Simulation summary

| Crystal | Space group | Method | dip position in the reflection spectrum [nm] | R at the reflectance dip [%] |
|---|---|---|---|---|
| SrMg$_{4}$Ge$_{2}$ | No. 136 | r2SCAN | 410 | 55 |
| MnCuAuZn | No. 216 | r2SCAN | 430 | 30 |
| ScZr2Pd2 | P4/mbm | r2SCAN | 420 | 39 |
| CaY$_{2}$Au$_{6}$ | No. 191 | r2SCAN | 390 | 27 |
| LaPtGe | P-6m2 | r2SCAN | 490 | 32 |
| Ba$_{3}$ZnIn | No. 63 | r²SCAN+rVV10 | 600 | 55 |
| SrIrAs | I41md | r2SCAN | 650 | 45 |
| SrAgGa$_{6}$ | No. 123 | r2SCAN | 630 | 58 |
| ScHf$_{2}$ZrP$_{4}$ | No. 10 | r2SCAN | 600 | 34 |
| Y$_{5}$PS$_{5}$ | No. 12 | r2SCAN | 610 | 5 |
| AgHf4Te8 | F-43m | r²SCAN+rVV10 | 400 | 25 |
| YScPdAg | No. 216 | r2SCAN | 430 | 18 |
| YAcCu2Ge2 | P-3m1 | r2SCAN | 410 | 36 |
| CuZnAl$_{2}$ | No. 166 | r2SCAN | 470 | 72 |
| DyPdTl | P-62m | r2SCAN | 440 | 45 |
| Mn$_{2}$CoInC | No. 123 | r2SCAN | 530 | 37 |
| Y$_{2}$AgBi$_{4}$ | No. 115 | r²SCAN+rVV10 | 620 | 46 |
| YTa6C3S6 | C2/m | r2SCAN | 500 | 31 |
| PdCu2Au3In3 | P-62m | r2SCAN | 520 | 58 |
| Sc$_{6}$In$_{2}$C | No. 225 | r2SCAN | 480 | 40 |
| ordered SrGa$_{1.5}$Al$_{0.5}$ | No. 69 | r2SCAN | 520 | 30 |
| Sc6Ni5Ag | Cmmm | r2SCAN | 550 | 34 |
| Sc$_{2}$Pt$_{3}$Cu$_{4}$ | No. 12 | r2SCAN | 560 | 46 |
| Heusler Pd$_{2}$TiSn | - | r2SCAN | 390 | 41 |